Simulation summary

| formula | space group | case | functional | dilatation ΔV/V [%] |
|---|---|---|---|---|
| S | P3221 | at 0.5 GPa | HSE06+D3 | -6.523 |